First-principles data

crystal  case  method  remark  result
α-cristobalite SiO2(101) surface with 4.9 single silanol groups per nm²  Ru atom (in C5H5O3Ru; bonded to 3 C, and to 2 O of the surface) of the adsorbed product of the step O-Ru(C5H5)* + O3 → O-Ru(C5H5O3)* (earlier: RuCp2 binds at O-H and loses Cp as CpH), coverage 0.61 per nm²  HSE06 ΔSCF on r2SCAN+rVV10 geometries  not checked against measurements; the product may have lower forms; about the mean of a spin-split line; less sure for a transition metal in a compound  core-level Ru 3d5/2 binding-energy shift (relative to Ru bonded to 10 C in gaseous RuCp2) 1.48 eV
clean RuAl(110) slab  surface Ru atom (bonded to 6 Al and 4 Ru, and to 2 C of the adsorbate; 0.2 Å above the adsorbate-free surface's top heavy atom; one of 3 alike) beside intact adsorbed (benzene)(1,3-cyclohexadiene)ruthenium, coverage 1.00 per nm²  PBEsol ΔSCF on r2SCAN+rVV10 geometries  its lab check passed, but had no case like this; partly dissociated, with a bond stretched by over 18%; at best metastable, as a reacted form is lower  core-level Ru 3d5/2 binding-energy shift (relative to the substrate's own line) 0.31 eV